DFT results

Q: What does BLYP give for Ag2SrO2 (P-3m1)?
A: The lowest optical-branch frequency at the BZ center (negative for an imaginary mode) is 65.94 cm^-1.

Task: estimate the PET-OMat-S (machine-learned potential) result for tetragonal FeCu4Ni4 (I4/mmm, #139).
Answer: E_form 0.04 eV per atom

Q: What does HSE give for MoPdS4 (P21/c)?
A: The lowest optical-branch frequency at the BZ center (negative for an imaginary mode) is 89.21 cm^-1.

Task: estimate the vdW-DF2 result for triclinic C20H14N2 (P-1, #2) (at p = 1 GPa).
Answer: conduction-band effective mass 3.07 m_0

Task: estimate the GLLB-SC result for a sheet of NbSe2Cl2 (-1% uniaxial strain in its plane, at right angles to a shortest lattice vector).
Answer: conduction-band effective mass 1.26 m_0

Q: What does r²SCAN+D3(BJ) give for hexagonal WMo2Se6 (P-6m2, #187)?
A: The atomic volume is 21.1 Å^3/atom.

Q: What does r²SCAN give for tetragonal Nb4CrFe3 (P4/mmm, #123)?
A: The theoretical band gap is 0.00 eV.

Task: estimate the AM05 result for Ba3CaTe2Se2 (Ima2) (remark: doubtful: it includes the strain energy of another functional's geometry).
Answer: energy relative to the ordered Cmmm structure -38.17 meV/atom

Task: estimate the r²SCAN result for tetragonal CsRbReO4 (I-4, #82).
Answer: conduction-band effective mass 1.77 m_0

Task: estimate the r²SCAN result for Au2Cu (Fmmm) (I4/mmm order).
Answer: atomic volume 15.6 Å^3/atom

Task: estimate the GGA-PBEsol result for monoclinic RbAg2AuS2 (C2/c, #15).
Answer: conduction-band effective mass 0.42 m_0

Q: What does HSE give for tetragonal PrScOS2 (P4/nmm, #129)?
A: The highest spin moment of any atom is 1.860 μ_B.

Task: estimate the r²SCAN+D3(BJ) result for trigonal Ge3SSe3Te2 (P3m1, #156).
Answer: lattice parameter a 3.611 angstrom, lattice parameter c 19.05 angstrom, calculated density 5.728 g/cm3, average nearest-neighbour interatomic distance 2.593 angstrom, minimum first-shell distance around Ge 2.483 angstrom and longest Ge–X distance (X = first-shell neighbor) 2.558 angstrom

Task: estimate the vdW-DF2 result for monoclinic Sr2N2S (C2/c, #15).
Answer: electronic density of states near the Fermi level (within about 0.4 eV) 0.611 states/eV per atom

Task: estimate the vdW-DF3-opt1 result for tetragonal Ge2CdBi2 (I4/mmm, #139) (remark: doubtful: it includes the strain energy of another functional's geometry).
Answer: E_form 0.19 eV per atom

Q: What does GGA-PBEsol give for rhombohedral Pt2RuAl4 (R3m, #160)?
A: The atomic volume is 14.9 Å^3/atom.